Calculated properties

ordered MgS₀.₂₅Se₀.₇₅ (space group R3m) / LDA+U / V/N 24.4 Å^3/atom
HfZr₂NbO₈ (space group P4̄m2), +3% biaxial strain in the (110) plane / revTPSS (remark: doubtful) / density of states N(E) averaged over approximately EF ± 0.4 eV 0.247 states/eV per atom